First-principles data

According to PET-MAD-S 1.6 (machine-learned potential), In₃GaP₂Sb₂ (space group Pmm2, #25) has a lowest optical phonon at the zone centre (negative if imaginary) of 37.40 cm⁻¹. According to r²SCAN, Na₂LiTaS₄ (space group P-42m, #111) has a lowest optical phonon at the zone centre (negative if imaginary) of 42.99 cm⁻¹.